At the ωB97M-V//ωB97X-D3(BJ) level, the YCl + O⁺ dissociation channel of isolated YOCl⁺ (remark: not checked against measurements) shows a 0 K dissociation energy of 11.48 eV. According to ωB97M-V//ωB97X-D3(BJ), the gas-phase dissociation InH2(tBu)⁺ → InH2⁺ + tBu (remark: not checked against measurements) has a 0 K dissociation energy of 1.34 eV. At the ωB97M-V//ωB97X-D3(BJ) level, the gas-phase dissociation HfCp(NMe2)⁺ (rearranged) → Hf(NMe2) + Cp⁺ (remark: not checked against measurements) shows a 0 K dissociation energy of 6.96 eV. At the ωB97M-V//ωB97X-D3(BJ) level, the gas-phase fragmentation [BCl3(AsH3)]⁻ (weakly associated fragments) → [BCl2(AsH3)]⁻ + Cl (remark: not checked against measurements) shows a 0 K dissociation energy of 5.32 eV. At the ωB97M-V//ωB97X-D3(BJ) level, the gas-phase dissociation FeF(CO)2⁺ → FeF(CO) + CO⁺ (remark: not checked against measurements) shows a 0 K dissociation energy of 7.49 eV. According to ωB97M-V//ωB97X-D3(BJ), the gas-phase dissociation GaMe(O2CH)⁺ → GaMe + O2CH⁺ (rearranged) (remark: not checked against measurements) has a 0 K dissociation energy of 3.93 eV. At the ωB97M-V//ωB97X-D3(BJ) level, bond cleavage in gaseous CFBrI⁻ yielding CBrI⁻ and a neutral F atom (remark: not checked against measurements) shows a 0 K dissociation energy of 4.67 eV. According to ωB97M-V//ωB97X-D3(BJ), the gas-phase unimolecular decomposition of the AlCl2(NH3) cation to the AlCl2 cation and neutral NH3 (remark: not checked against measurements) has a 0 K dissociation energy of 2.86 eV. At the ωB97M-V//ωB97X-D3(BJ) level, the gas-phase dissociation Mo(NtBu)F⁺ → Mo(NtBu) + F⁺ (remark: not checked against measurements; a ground state's spin is unsure) shows a 0 K dissociation energy of 16.16 eV. According to ωB97M-V//ωB97X-D3(BJ), the gas-phase dissociation TiF4(py)⁻ (in loosely held pieces) → TiF3(py)⁻ + F (py: pyridine) (remark: not checked against measurements; a ground state's spin is unsure) has a 0 K dissociation energy of 5.51 eV. According to ωB97M-V//ωB97X-D3(BJ), bond cleavage in gaseous TaCl(NH2)⁻ yielding Ta(NH2)⁻ and a neutral Cl atom (remark: not checked against measurements; a ground state's spin is unsure) has a 0 K dissociation energy of 5.73 eV. At the ωB97M-V//ωB97X-D3(BJ) level, the OH⁻ + Pb(OH) fragmentation channel of gas-phase Pb(OH)2⁻ (remark: not checked against measurements) shows a 0 K dissociation energy of 2.39 eV.